DFT results

compound; case; functional; remark; indium-115 quadrupolar coupling C_Q [MHz]
low-density a-InGaZnO4 (ρ = 5.53 g/cm³); In atom (bonded to 5 O at 2.04 to 2.39 Å), pristine, quenched model 5; r2SCAN with semicore states; "such values missed their lab check, which had only other elements; a learned potential made the glass"; 316